Simulation summary

Formula; Symmetry; Method; Theoretical lowest direct bandgap [eV]; Density [g/cc]; E_hull (compound itself excluded from the hull) [meV/atom]
monoclinic Te8S; C2, #5; DFT-HSE06; 1.43; 5.44; 18